With PBE+D3(BJ), we obtain for TaHfSe4 [P2/m, #10] an enthalpy of formation of -1.04 eV per atom.
With r2SCAN+D3(BJ), we obtain for a two-dimensional (2D) nanosheet of Pt3HfSe4Te4 [P3m1, #156] (1 layer) an enthalpy of formation of -0.46 eV per atom.
With DFT-r2SCAN, we obtain for a N substitutional on O (N_{O}) (4-fold site) in Nb2LiNaO6 [R3, #146] (1 in 24) a substitution energy of 5.35 eV.
Calculations on a Fe substitutional on Al (Fe_{Al}) in B2 AlIr [Pm-3m, #221] (1 in 16) with RPBE (remark: doubtful: it includes the strain energy of another functional's geometry) yield a substitution energy of 1.77 eV.
With DFT-r2SCAN, we obtain for HfGeSi2O8 [I-4m2, #119] a CBM effective mass of 0.41 m0.
With PET-OMat-S (machine-learned potential), we obtain for PdNiGe2 [Pmn21] (remark: without LO-TO splitting) a highest-frequency Γ mode without LO–TO splitting of 254 cm^-1.
Calculations on a sheet of CrOCl [Pmmn] (3 layers) with r2SCAN+rVV10 yield a CBM effective mass of 1.20 m0.
With DFT-PBEsol, we obtain for the O'3-NiNaO2(100) surface (10.0 Å film) a work function φ of 5.18 eV.
Calculations on the perovskite MgNaF3(001) surface [Pnma, #62] (10.7 Å film) with rev-vdW-DF2 (remark: doubtful: it includes the strain energy of another functional's geometry) yield an E_surf of 0.73 J/m².
With DFT (LDA), we obtain for neutral interstitial F (F_{i}) in Si2CGe [R3m, #160] (28-atom cell) a largest host-atom relaxation distance of 1.317 angstrom.
With vdW-DF-cx, we obtain for a two-dimensional (2D) nanosheet of Sn2TeS2Se [Cm, #8] (1 layer) a mean density of states in a window of roughly ±0.2 eV centred on EF of 0.204 states/eV per atom.
Calculations on Ta substituting for Sn in SnReS3Se [P3m1] (1 in 4) with PBE+D3(BJ) yield a substitution energy of -2.31 eV.
With RPBE, we obtain for TaScB4 [Pmmm, #47] a mean density of states in a window of roughly ±0.4 eV centred on EF of 0.117 states/eV per atom.
With DFT-r2SCAN, we obtain for a Si substitutional on Tl (Si_{Tl}) in TlBS3 [P21/c, #14] (12.5% Si) a total spin magnetic moment of the cell of 1.001 Bohr magnetons and a maximum local spin moment of 0.187 Bohr magnetons.
Calculations on Ge9Sn [R3m] with PW91 yield a mean density of states in a window of roughly ±0.4 eV centred on EF of 0.057 states/eV per atom.
With PBE+D3, we obtain for a P substitutional on As (P_{As}) in AlInAsSb [R3m, #160] (1 in 7) a substitution energy of 0.00 eV.